{"compound": "Be4Si3BC3N (11-20) surface", "space_group": "R3m, rhombohedral", "method": "r2SCAN", "surface energy γ [J m⁻²]": 2.37}
{"compound": "Nb4PtZn2 (131) surface", "space_group": "Cmmm, orthorhombic", "method": "r2SCAN", "surface energy γ [J m⁻²]": 2.26}
{"compound": "Sc3MgN", "space_group": "Pm-3m", "system": "(310) surface", "method": "r2SCAN+rVV10", "surface energy γ [J m⁻²]": 1.70}
{"compound": "Gd2MgGeO6 (010) surface", "space_group": "P21/c, monoclinic", "method": "r2SCAN", "surface energy γ [J m⁻²]": 1.42}
{"compound": "SrBeGeO4 (111) surface", "space_group": "Cc, monoclinic", "method": "r2SCAN", "surface energy γ [J m⁻²]": 1.29}
{"compound": "NaLiCuAl4Si2", "space_group": "I4mm", "system": "(001) surface", "method": "r2SCAN", "surface energy γ [J m⁻²]": 0.29}
{"compound": "ordered YGe0.5Si0.5 (111) surface", "space_group": "P21/m, monoclinic", "method": "r2SCAN", "surface energy γ [J m⁻²]": 1.08}
{"compound": "LiBaP (10-12) surface", "space_group": "P-6m2, hexagonal", "method": "r2SCAN", "remark": "may be polar", "surface energy γ [J m⁻²]": 0.65}
{"compound": "W3CoB3", "space_group": "Cmcm", "system": "(130) surface, no spin", "method": "r2SCAN", "surface energy γ [J m⁻²]": 3.15}
{"compound": "Y3Ru2In (010) surface", "space_group": "Cmcm, orthorhombic", "method": "r2SCAN+rVV10", "surface energy γ [J m⁻²]": 1.35}
{"compound": "Al6Ge5 (0001) surface", "space_group": "R-3c, rhombohedral", "method": "r2SCAN", "surface energy γ [J m⁻²]": 0.79}
{"compound": "KNaSnS3 (001) surface", "space_group": "Pnma, orthorhombic", "method": "r2SCAN", "surface energy γ [J m⁻²]": 0.22}
{"compound": "Co5Al3 (001) surface", "space_group": "Cmmm, orthorhombic", "method": "r2SCAN", "surface energy γ [J m⁻²]": 2.33}
{"compound": "K2Th2Se5 (021) surface", "space_group": "Cmc21, orthorhombic", "method": "r2SCAN", "surface energy γ [J m⁻²]": 0.45}
{"compound": "K2ThRu4Si2P2 (001) surface", "space_group": "I4/mmm, tetragonal", "method": "r2SCAN+rVV10", "surface energy γ [J m⁻²]": 0.18}
{"compound": "ThOs2P2", "space_group": "C2/c", "system": "(110) surface", "method": "r2SCAN", "surface energy γ [J m⁻²]": 1.26}
{"compound": "Lu2ZnGa2O7 (10-10) surface", "space_group": "P63mc, hexagonal", "method": "r2SCAN", "surface energy γ [J m⁻²]": 1.09}
{"compound": "Cs5RbPtTe2 (11-1) surface", "space_group": "Pm, monoclinic", "method": "r2SCAN+rVV10", "surface energy γ [J m⁻²]": 0.28}
{"compound": "Mg2SnP2Te (100) surface", "space_group": "I-4m2, tetragonal", "method": "r2SCAN+rVV10", "surface energy γ [J m⁻²]": 0.75}
{"compound": "Sc3ZnC (210) surface", "space_group": "Pm-3m, cubic", "method": "r2SCAN", "surface energy γ [J m⁻²]": 1.61}
{"compound": "Cs4Na2Li2Cu2Ga2Se5S3 (11-1) surface", "space_group": "C2, monoclinic", "method": "r2SCAN", "surface energy γ [J m⁻²]": 0.29}
{"compound": "Li2HoYTe4 (01-13) surface", "space_group": "P-3m1, trigonal", "method": "r2SCAN+rVV10", "surface energy γ [J m⁻²]": 0.55}
{"compound": "La2AlIrO6 (11-1) surface", "space_group": "P21/c, monoclinic", "method": "r2SCAN", "remark": "may be polar", "surface energy γ [J m⁻²]": 1.71}
{"compound": "Mo3Sb (210) surface", "space_group": "Pm-3n, cubic", "method": "PBEsol", "surface energy γ [J m⁻²]": 2.08}